Calculated properties

formula  space group  case  functional  remark  ΔE_sub [eV]
triclinic SnSi₂CGe₂  P1  P incorporated on the C sublattice (3-fold site), 1-in-6 replacement  DFT (r2SCAN)  -  -2.48
palladium  -  substitutional Au, 1-in-27 replacement  DFT (r2SCAN)  doubtful: it includes the strain energy of another functional's geometry  -0.20
Al4N3P  P3m1  Ge substituting for P, 1 in 4  r2SCAN+SOC  -  1.80
trigonal Ga₃PAsSb  P3m1  Sn incorporated on the Ga sublattice (next to 1 As and 3 P), 1-in-12 replacement  DFT (LDA)  doubtful: it includes the strain energy of another functional's geometry  1.07
tetragonal gallium(III) phosphide  I4̄m2  Sn incorporated on the Ga sublattice, (001)-oriented, in-plane biaxial strain of +2.4%, 1 of 16 sites doped  DFT-PBEsol  -  1.66
orthorhombic Sn₂S₃Se  Ima2  Bi incorporated on the Sn sublattice (next to 4 S and 2 Se), 1-in-8 replacement  r2SCAN+rVV10  doubtful: it includes the strain energy of another functional's geometry  1.22
2H-tungsten(IV) selenide  P6₃/mmc  Bi incorporated on the W sublattice, 1-in-8 replacement  PBE+D3(BJ)  -  4.94
orthorhombic Al₃PAs₂  Imm2  Te incorporated on the P sublattice, 1-in-5 replacement  DFT-PBE  doubtful: it includes the strain energy of another functional's geometry  1.59